Relaxed structures from a DFT study of Na on Zn's site at the threading mixed (a+c) dislocation in ZnO (P63mc)

They can include metastable forms and reference structures, such as a clean host or a free molecule. Learned potentials proposed many of the starting structures, and made any amorphous part.

The defect in the dipole's cell (NaO336Zn335, net moment 1 μB), relaxed in r2SCAN:
672
Lattice="19.4025 -19.5811 2.2742 19.1206 19.5811 -3.3933 0 0 10.4225" pbc="T T T"
O 21.901 9.306 -1.962
O 17.117 12.103 -2.01
O 23.561 12.131 -1.99
O 15.669 14.985 -1.952
O 20.356 12.109 -1.928
Zn 28.365 7.487 -1.771
O 18.922 14.919 -1.823
O 22.148 14.932 -1.818
Zn 13.824 10.269 -1.651
Zn 26.736 10.252 -1.613
O 17.665 17.73 -1.611
O 20.878 17.723 -1.606
Zn 15.413 7.349 -1.51
Zn 15.473 13.071 -1.465
Zn 26.885 4.748 -1.371
Zn 25.158 7.491 -1.428
Zn 17.025 10.212 -1.424
Zn 23.519 10.266 -1.389
Zn 25.189 13.063 -1.403
Zn 18.692 7.422 -1.31
Zn 21.949 7.464 -1.281
Zn 20.281 10.234 -1.329
Zn 18.722 13.022 -1.3
Zn 21.966 13.046 -1.283
Zn 17.284 15.826 -1.177
Zn 20.508 4.672 -1.103
Zn 23.727 4.695 -1.147
Zn 20.533 15.831 -1.125
Zn 35.752 0.899 -0.979
Zn 32.555 1.282 -0.954
Zn 28.874 2.099 -1.046
Zn 25.717 1.947 -0.908
Zn 19.278 18.624 -0.893
Zn 30.634 -0.485 -0.766
Zn 19.346 1.909 -0.82
Zn 22.538 1.912 -0.832
O 32.909 4.766 -0.676
Zn 21.308 -0.882 -0.485
Zn 24.489 -0.873 -0.516
Zn 27.624 -0.782 -0.533
O 8.454 1.945 -0.516
O 11.653 1.889 -0.532
Zn 34.599 3.754 -0.441
O 7.222 4.711 -0.287
Zn 26.552 -3.671 -0.177
Zn 13.008 0.56 -0.217
O 31.904 -4.507 -0.122
O 10.552 4.629 -0.124
O 9.031 7.482 -0.081
Na 29.905 -3.45 -0.027
Zn 3.652 0.92 0.028
Zn 6.85 0.935 0.012
Zn 10.029 0.88 -0.001
O 29.869 4.77 0.017
Zn 28.374 -6.401 0.139
O 10.698 10.322 0.061
Zn 17.028 -3.744 0.152
Zn 5.588 3.738 0.245
O 12.307 7.389 0.173
O 28.268 7.533 0.195
Zn 8.835 3.719 0.307
O 13.876 10.296 0.345
Zn 31.572 3.989 0.412
O 13.956 4.407 0.355
Zn 7.366 6.547 0.436
O 26.667 10.297 0.356
Zn 31.652 -6.341 0.485
Zn 12.125 3.576 0.517
O 15.474 7.359 0.489
O 25.121 7.489 0.541
O 15.52 13.11 0.529
O 12.346 -4.732 0.642
O 26.853 4.708 0.596
Zn 10.595 6.474 0.606
Zn 29.94 6.63 0.615
O 17.061 10.231 0.565
O 23.487 10.288 0.585
O 25.129 13.118 0.57
Zn 15.583 -6.581 0.688
O 33.845 -1.743 0.674
O 18.719 7.408 0.677
O 21.949 7.45 0.696
O 20.284 10.247 0.651
O 18.731 13.059 0.684
O 21.94 13.087 0.695
O 10.746 -7.494 0.803
O 17.247 4.551 0.779
O 23.741 4.65 0.828
Zn 12.232 9.285 0.801
Zn 28.336 9.383 0.815
O 17.289 15.889 0.812
Zn 33.376 -3.687 0.887
O 28.968 1.961 0.93
O 20.529 4.626 0.882
Zn 13.824 6.33 0.941
O 20.507 15.888 0.858
Zn 14.049 -3.931 1.05
O 35.758 0.995 1.005
O 32.567 1.314 1.019
Zn 13.816 12.19 0.971
O 25.789 1.856 1.075
Zn 26.776 6.6 1.08
Zn 15.406 9.263 1.078
Zn 25.126 9.356 1.129
O 19.242 18.691 1.086
O 7.596 -7.468 1.188
Zn 12.426 -6.595 1.224
O 9.3 -4.69 1.213
O 30.61 -0.628 1.181
O 16.164 1.721 1.185
O 19.372 1.833 1.166
O 22.58 1.851 1.152
Zn 28.49 3.838 1.152
Zn 17.078 12.103 1.211
Zn 23.569 12.135 1.249
Zn 17.077 6.473 1.257
Zn 23.58 6.545 1.321
Zn 18.66 9.3 1.252
Zn 21.912 9.33 1.273
Zn 20.342 12.107 1.302
Zn 15.591 14.944 1.254
Zn 10.822 -9.347 1.403
O 27.733 -0.933 1.446
Zn 35.499 -0.933 1.404
Zn 15.578 3.628 1.359
Zn 20.346 6.528 1.376
Zn 18.889 14.889 1.403
Zn 22.128 14.911 1.416
O 6.207 -4.634 1.472
O 11.33 -1.95 1.518
O 21.341 -0.957 1.499
O 24.549 -0.948 1.466
Zn 25.365 3.746 1.473
O 34.523 3.866 1.515
O 14.922 -1.376 1.557
O 18.12 -1.019 1.562
Zn 32.494 -0.677 1.561
Zn 18.896 3.729 1.557
Zn 22.157 3.741 1.58
Zn 17.643 17.667 1.617
Zn 20.853 17.683 1.623
Zn 9.255 -6.575 1.706
O 8.168 -1.822 1.658
O 12.966 0.588 1.739
Zn 10.949 -3.839 1.767
O 23.354 -3.742 1.789
O 26.634 -3.741 1.834
O 4.967 -1.829 1.751
Zn 27.454 1.002 1.773
Zn 30.701 1.502 1.768
Zn 34.225 1.948 1.808
O 20.134 -3.756 1.865
Zn 17.82 0.908 1.929
Zn 20.992 0.95 1.9
Zn 24.207 0.959 1.859
O 20.136 -14.888 2.038
O 23.356 -14.879 1.959
O 21.907 -6.542 2.035
O 25.152 -6.528 2.001
O 3.675 0.965 2.01
O 6.878 0.987 1.991
O 10.047 0.955 1.972
O 21.901 -12.111 2.116
O 25.148 -12.092 2.085
O 23.573 -9.319 2.102
O 26.836 -9.298 2.146
O 28.428 -6.472 2.14
O 16.967 -3.882 2.113
Zn 7.828 -3.711 2.091
Zn 14.85 0.634 2.107
O 16.979 -14.831 2.247
O 20.343 -9.34 2.214
O 18.696 -6.591 2.231
Zn 4.636 -3.717 2.231
O 30.007 -3.647 2.246
Zn 22.962 -1.845 2.214
Zn 26.165 -1.845 2.19
Zn 29.408 -1.768 2.204
O 5.611 3.785 2.229
Zn 19.848 -18.692 2.344
O 18.692 -12.093 2.292
Zn 19.765 -1.855 2.276
Zn 13.049 -1.455 2.341
Zn 9.828 -0.97 2.346
O 31.384 3.671 2.258
O 8.877 3.785 2.297
Zn 16.584 -1.972 2.377
Zn 6.588 -0.916 2.429
O 7.388 6.585 2.419
Zn 21.768 -15.875 2.547
O 17.117 -9.332 2.49
O 31.702 -6.344 2.498
Zn 21.77 -4.641 2.529
Zn 24.996 -4.622 2.492
Zn 3.366 -0.932 2.477
O 12.207 3.678 2.521
O 15.486 -12.079 2.629
Zn 28.315 -4.55 2.622
Zn 33.057 4.641 2.579
O 10.637 6.51 2.594
O 29.859 6.53 2.582
Zn 18.584 -15.901 2.669
Zn 23.538 -13.052 2.681
Zn 25.205 -10.228 2.736
Zn 23.546 -7.434 2.675
Zn 26.785 -7.397 2.706
O 15.492 -6.548 2.653
Zn 18.633 -4.692 2.711
Zn 11.73 1.745 2.687
Zn 2.075 1.858 2.734
Zn 5.282 1.889 2.705
Zn 8.491 1.879 2.716
Zn 20.327 -13.074 2.779
Zn 21.987 -10.26 2.776
Zn 28.444 -10.219 2.84
Zn 20.356 -7.468 2.798
O 12.276 9.288 2.798
O 28.265 9.32 2.782
O 13.921 -9.31 2.909
Zn 30.041 -7.347 2.913
O 13.849 -3.668 2.902
O 33.44 -3.577 2.901
Zn 7.238 4.684 2.938
O 13.879 6.327 2.944
Zn 17.156 -13.042 3.031
Zn 18.786 -10.255 2.969
O 26.702 6.523 3.049
O 13.868 12.194 2.973
O 12.313 -12.053 3.108
Zn 17.169 -7.469 3.094
Zn 31.619 -4.414 3.082
O 28.361 3.7 3.121
Zn 10.533 4.588 3.087
Zn 9.007 7.482 3.137
O 15.446 9.248 3.074
O 25.085 9.319 3.098
O 12.336 -6.508 3.192
Zn 15.507 -4.66 3.202
O 17.111 6.434 3.246
O 18.677 9.283 3.236
O 21.9 9.305 3.249
O 17.105 12.113 3.203
O 23.559 12.131 3.222
Zn 15.597 -10.247 3.318
Zn 30.049 4.699 3.255
O 23.539 6.489 3.295
Zn 10.656 10.338 3.277
O 20.352 12.111 3.283
O 15.612 15.002 3.256
O 10.736 -9.282 3.37
O 35.465 -0.857 3.382
O 15.643 3.548 3.366
O 25.288 3.663 3.445
O 20.341 6.483 3.355
Zn 12.241 7.383 3.381
Zn 28.366 7.484 3.44
O 18.902 14.922 3.39
O 22.14 14.932 3.394
Zn 13.994 -12.993 3.472
O 32.423 -0.603 3.523
O 18.903 3.661 3.546
Zn 13.84 4.408 3.536
Zn 14.008 -7.468 3.558
O 22.121 3.668 3.56
Zn 13.819 10.29 3.557
Zn 26.736 10.251 3.598
O 17.654 17.73 3.602
O 20.873 17.721 3.606
O 9.168 -6.501 3.674
O 10.809 -3.703 3.731
O 30.61 1.342 3.731
Zn 15.411 7.357 3.701
Zn 12.412 -10.217 3.77
O 24.134 0.873 3.84
O 27.352 0.925 3.756
O 34.223 2.083 3.782
Zn 26.889 4.743 3.839
Zn 25.159 7.488 3.783
Zn 17.023 10.218 3.788
Zn 23.519 10.265 3.823
Zn 15.466 13.083 3.756
Zn 25.188 13.062 3.808
Zn 12.514 -4.675 3.891
Zn 33.825 -1.864 3.878
O 17.778 0.835 3.906
O 20.944 0.871 3.879
Zn 18.692 7.424 3.902
Zn 21.951 7.462 3.93
Zn 20.281 10.234 3.883
Zn 18.718 13.023 3.913
Zn 21.964 13.045 3.929
Zn 10.844 -7.45 4.05
Zn 17.208 4.607 3.988
Zn 17.257 15.827 4.03
O 7.739 -3.631 4.063
O 14.772 0.579 4.067
Zn 20.511 4.67 4.108
Zn 23.734 4.688 4.063
Zn 20.522 15.83 4.086
O 4.58 -3.653 4.208
O 22.909 -1.916 4.192
O 26.106 -1.91 4.171
O 29.294 -1.836 4.198
Zn 35.748 0.9 4.232
Zn 32.543 1.278 4.247
Zn 28.886 2.095 4.174
O 19.861 -18.634 4.326
O 19.712 -1.931 4.254
O 12.963 -1.32 4.304
O 9.737 -0.878 4.332
Zn 25.739 1.926 4.294
Zn 19.272 18.622 4.318
Zn 7.637 -7.454 4.433
O 16.586 -2.099 4.353
O 6.517 -0.842 4.41
Zn 30.668 -0.528 4.446
Zn 16.148 1.858 4.395
Zn 19.351 1.907 4.391
Zn 22.549 1.907 4.379
O 21.776 -15.828 4.526
Zn 9.332 -4.718 4.461
O 21.708 -4.687 4.503
O 24.956 -4.662 4.477
O 3.314 -0.868 4.457
O 32.916 4.776 4.53
O 18.569 -15.835 4.645
O 28.282 -4.588 4.643
O 23.539 -13.016 4.659
O 25.208 -10.21 4.717
O 23.52 -7.444 4.654
O 26.793 -7.406 4.695
O 18.536 -4.754 4.678
Zn 6.201 -4.653 4.713
Zn 21.319 -0.886 4.726
Zn 24.512 -0.882 4.697
Zn 27.66 -0.816 4.652
O 2.027 1.915 4.712
O 5.239 1.944 4.684
O 8.455 1.946 4.696
O 11.654 1.89 4.68
O 20.305 -13.036 4.753
O 21.961 -10.244 4.75
O 28.473 -10.203 4.829
O 20.294 -7.482 4.767
Zn 11.25 -2.073 4.759
Zn 14.892 -1.297 4.789
Zn 18.105 -0.908 4.784
Zn 34.596 3.75 4.769
O 18.731 -10.248 4.937
O 30.091 -7.353 4.917
Zn 8.13 -1.873 4.888
O 7.222 4.713 4.925
O 17.101 -13.005 4.996
Zn 23.333 -3.683 5.01
Zn 26.573 -3.66 5.038
Zn 4.937 -1.866 4.982
Zn 13.009 0.56 4.994
Zn 18.281 -17.738 5.092
O 17.076 -7.508 5.061
O 31.71 -4.402 5.121
Zn 20.138 -3.677 5.098
O 10.552 4.63 5.087
O 9.03 7.486 5.13
Zn 23.396 -14.908 5.192
Zn 25.14 -6.476 5.239
O 15.35 -4.772 5.156
Zn 29.873 -3.566 5.248
Zn 3.652 0.921 5.24
Zn 6.85 0.936 5.223
Zn 10.029 0.88 5.21
O 29.869 4.78 5.22
Zn 20.2 -14.928 5.277
Zn 25.158 -12.09 5.315
O 15.513 -10.27 5.284
Zn 23.584 -9.29 5.336
Zn 21.918 -6.489 5.271
O 10.698 10.328 5.274
O 13.894 -13.048 5.435
Zn 21.94 -12.114 5.354
Zn 26.82 -9.266 5.369
Zn 28.385 -6.432 5.362
Zn 17.032 -3.744 5.363
O 12.306 7.391 5.383
O 28.267 7.538 5.406
Zn 17.073 -14.897 5.494
Zn 18.762 -12.111 5.536
Zn 20.384 -9.316 5.455
O 13.9 -7.518 5.523
Zn 18.738 -6.536 5.475
Zn 5.588 3.739 5.456
Zn 8.835 3.72 5.518
Zn 31.578 4.018 5.622
O 13.955 4.409 5.566
Zn 7.366 6.549 5.647
O 13.872 10.307 5.551
O 26.666 10.299 5.566
O 12.323 -10.268 5.736
Zn 17.188 -9.343 5.734
Zn 31.627 -6.33 5.687
Zn 12.125 3.577 5.728
O 15.471 7.364 5.699
O 15.511 13.121 5.744
O 26.85 4.72 5.805
Zn 10.595 6.476 5.817
Zn 29.94 6.638 5.825
O 25.118 7.494 5.751
O 17.057 10.237 5.775
O 23.485 10.29 5.796
O 25.128 13.119 5.781
Zn 15.579 -12.131 5.873
Zn 15.584 -6.582 5.9
O 12.346 -4.734 5.853
O 33.826 -1.712 5.876
O 18.717 7.411 5.887
O 21.946 7.454 5.906
O 20.282 10.249 5.862
O 18.727 13.061 5.895
O 21.938 13.087 5.906
O 10.746 -7.496 6.015
O 17.245 4.553 5.989
O 23.735 4.657 6.036
Zn 12.232 9.288 6.012
Zn 28.336 9.388 6.026
O 17.282 15.891 6.017
Zn 33.338 -3.641 6.085
O 28.967 1.986 6.145
O 20.527 4.628 6.092
O 20.503 15.888 6.068
Zn 14.01 -9.358 6.155
O 35.761 0.998 6.216
O 32.576 1.35 6.22
Zn 13.823 6.332 6.152
Zn 13.806 12.2 6.191
Zn 14.049 -3.935 6.259
O 25.777 1.873 6.275
Zn 26.774 6.608 6.292
Zn 15.401 9.269 6.287
Zn 25.124 9.36 6.34
O 19.238 18.691 6.297
Zn 12.422 -12.114 6.353
O 7.595 -7.469 6.399
Zn 12.426 -6.597 6.435
O 9.3 -4.691 6.425
O 30.623 -0.536 6.385
O 16.163 1.722 6.396
O 19.371 1.835 6.377
O 22.577 1.855 6.362
Zn 28.49 3.86 6.363
Zn 17.071 12.11 6.423
Zn 17.074 6.476 6.467
Zn 23.577 6.55 6.532
Zn 18.656 9.304 6.463
Zn 21.909 9.333 6.484
Zn 20.338 12.109 6.514
Zn 23.568 12.137 6.461
Zn 15.575 14.959 6.474
Zn 10.822 -9.348 6.613
O 27.676 -0.882 6.608
Zn 35.491 -0.929 6.617
Zn 15.577 3.629 6.57
Zn 20.343 6.531 6.586
Zn 18.882 14.893 6.613
Zn 22.125 14.912 6.626
O 6.204 -4.634 6.683
O 11.33 -1.951 6.729
O 21.339 -0.955 6.709
O 24.543 -0.941 6.676
Zn 25.361 3.757 6.679
O 34.525 3.876 6.725
O 14.924 -1.373 6.768
O 18.12 -1.018 6.772
Zn 32.498 -0.635 6.789
Zn 18.895 3.73 6.767
Zn 22.155 3.744 6.79
Zn 17.638 17.667 6.826
Zn 20.85 17.683 6.834
Zn 9.255 -6.576 6.917
O 8.167 -1.823 6.869
O 12.965 0.587 6.949
Zn 10.949 -3.84 6.978
O 23.354 -3.742 6.994
O 26.614 -3.715 7.023
O 4.964 -1.83 6.962
Zn 27.44 1.038 6.985
Zn 30.711 1.55 6.993
Zn 34.235 1.959 7.019
O 18.23 -17.668 7.068
O 20.136 -3.755 7.076
Zn 17.819 0.908 7.14
Zn 20.991 0.951 7.109
Zn 24.205 0.965 7.068
O 20.136 -14.887 7.249
O 23.356 -14.877 7.17
O 21.91 -6.541 7.247
O 25.159 -6.522 7.219
O 3.674 0.963 7.221
O 6.878 0.985 7.202
O 10.047 0.954 7.183
O 21.902 -12.109 7.327
O 25.149 -12.088 7.296
O 23.574 -9.316 7.313
O 28.436 -6.474 7.339
O 16.968 -3.881 7.323
Zn 7.826 -3.713 7.301
O 29.97 -3.603 7.275
Zn 29.369 -1.668 7.312
Zn 14.85 0.635 7.319
O 20.344 -9.339 7.425
O 26.837 -9.288 7.354
O 18.698 -6.59 7.442
Zn 4.632 -3.718 7.442
Zn 22.96 -1.845 7.42
Zn 26.163 -1.823 7.421
O 5.611 3.783 7.44
O 16.978 -14.833 7.458
O 18.693 -12.093 7.503
Zn 19.765 -1.855 7.487
O 31.379 3.689 7.461
O 8.877 3.782 7.508
Zn 19.848 -18.691 7.555
Zn 16.585 -1.971 7.587
Zn 13.05 -1.456 7.551
Zn 9.827 -0.971 7.557
Zn 6.587 -0.918 7.64
O 7.388 6.582 7.631
O 17.119 -9.33 7.701
O 31.689 -6.333 7.687
Zn 21.773 -4.64 7.74
Zn 24.998 -4.613 7.712
Zn 3.363 -0.934 7.689
O 12.207 3.675 7.731
Zn 21.768 -15.874 7.757
O 15.49 -12.076 7.839
Zn 28.287 -4.535 7.832
Zn 33.059 4.644 7.795
O 10.637 6.505 7.805
O 29.858 6.534 7.793
Zn 18.584 -15.901 7.88
Zn 23.539 -13.05 7.891
Zn 25.209 -10.223 7.946
Zn 23.551 -7.43 7.889
Zn 26.796 -7.387 7.936
O 15.493 -6.546 7.865
Zn 18.635 -4.692 7.922
Zn 11.73 1.743 7.898
Zn 2.075 1.856 7.945
Zn 5.282 1.887 7.916
Zn 8.491 1.877 7.927
Zn 20.328 -13.073 7.99
Zn 21.989 -10.258 7.988
Zn 28.442 -10.215 8.05
Zn 20.359 -7.467 8.01
O 12.274 9.281 8.008
O 28.265 9.322 7.993
O 13.923 -9.308 8.12
Zn 30.034 -7.343 8.143
O 13.849 -3.667 8.111
O 33.442 -3.55 8.078
Zn 7.238 4.681 8.149
Zn 17.156 -13.043 8.241
Zn 18.787 -10.255 8.18
O 13.878 6.324 8.155
O 13.889 12.156 8.185
O 12.316 -12.05 8.319
Zn 17.171 -7.468 8.306
Zn 31.652 -4.431 8.321
O 28.359 3.715 8.331
Zn 10.533 4.585 8.298
O 26.701 6.528 8.261
Zn 9.008 7.478 8.348
O 15.453 9.235 8.282
O 25.085 9.321 8.309
O 12.336 -6.507 8.403
Zn 15.508 -4.658 8.413
O 18.68 9.279 8.447
Zn 15.599 -10.244 8.529
Zn 30.048 4.705 8.475
O 17.113 6.43 8.457
O 23.537 6.494 8.506
Zn 10.655 10.339 8.485
O 10.737 -9.28 8.581
O 35.458 -0.856 8.595
O 15.642 3.548 8.577
O 20.341 6.484 8.566
Zn 12.24 7.379 8.592
Zn 13.999 -12.986 8.685
O 32.412 -0.592 8.749
O 25.279 3.678 8.653
Zn 13.839 4.405 8.747
Zn 14.009 -7.466 8.77
O 18.902 3.661 8.757
O 22.117 3.673 8.771
O 9.168 -6.501 8.885
O 10.809 -3.703 8.942
Zn 12.413 -10.213 8.981
O 27.32 0.965 8.968
O 30.632 1.406 8.964
O 34.23 2.086 8.995
Zn 12.515 -4.674 9.102
Zn 33.813 -1.859 9.101
O 17.775 0.835 9.117
O 20.938 0.874 9.089
O 24.122 0.882 9.05
O 29.203 -1.617 9.21
Zn 17.207 4.605 9.199
Zn 10.844 -7.448 9.261
O 7.738 -3.631 9.274
O 14.77 0.58 9.279
O 4.579 -3.653 9.419
O 22.893 -1.913 9.4
O 26.082 -1.898 9.4
O 19.861 -18.636 9.537
O 19.704 -1.93 9.465
O 12.961 -1.32 9.514
O 9.736 -0.878 9.544
Zn 7.636 -7.452 9.645
O 16.583 -2.1 9.564
O 6.516 -0.842 9.621
Zn 16.145 1.858 9.607
O 21.775 -15.83 9.737
Zn 9.332 -4.717 9.673
O 21.693 -4.688 9.714
O 24.915 -4.661 9.691
O 3.313 -0.868 9.668
O 28.131 -4.657 9.762
O 18.57 -15.835 9.856
O 23.538 -13.02 9.869
O 25.204 -10.22 9.927
O 23.516 -7.447 9.866
O 26.782 -7.432 9.918
O 18.53 -4.755 9.889
Zn 6.2 -4.653 9.923
O 2.027 1.914 9.923
O 5.239 1.944 9.895
O 20.305 -13.036 9.964
O 21.96 -10.245 9.962
O 28.474 -10.211 10.039
O 20.292 -7.483 9.979
Zn 11.249 -2.073 9.97
Zn 14.89 -1.297 10
Zn 18.099 -0.907 9.996
O 18.731 -10.247 10.148
O 30.088 -7.35 10.143
Zn 8.13 -1.873 10.099
O 17.102 -13.001 10.207
Zn 23.311 -3.676 10.226
Zn 4.936 -1.866 10.193
Zn 18.284 -17.737 10.303
O 17.075 -7.508 10.272
Zn 20.128 -3.675 10.309
Zn 23.395 -14.911 10.404
Zn 25.142 -6.475 10.438
O 15.346 -4.771 10.367
Zn 20.201 -14.928 10.488
Zn 25.156 -12.096 10.527
O 15.513 -10.269 10.495
Zn 23.585 -9.292 10.547
Zn 21.918 -6.489 10.481
O 13.894 -13.046 10.648
Zn 21.94 -12.115 10.565
Zn 26.819 -9.281 10.583
Zn 17.077 -14.893 10.704
Zn 18.764 -12.11 10.747
Zn 20.384 -9.316 10.666
O 13.899 -7.518 10.734
Zn 18.737 -6.537 10.686
O 12.322 -10.267 10.947
Zn 17.188 -9.343 10.945
Zn 15.58 -12.13 11.086
Zn 14.01 -9.357 11.366
Zn 12.422 -12.111 11.564
O 18.231 -17.667 12.28
